DFT results

Task: estimate the r²SCAN result for orthorhombic Bi₂F₁₁La (Ibam, #72).
Answer: mean Bader basin volume (La) 17.8 Å³, mean Bader basin volume (Bi) 14.0 Å³ and mean Bader basin volume (F) 15.8 Å³